Calculated properties

| compound | symmetry | method | DOS near E$_F$ (about ±0.2 eV) [states/eV per atom] | average Fermi velocity [10⁵ m/s] |
|---|---|---|---|---|
| PtAl$_3$ | R$\bar{3}$m | r²SCAN | 0.258 | 7.734 |